Ba1 Ga4 Hf1 O24 Sr6 Ta4 (P1, No. 1) by DFT-r2SCAN → average volume per atom 12.7 Å³/atom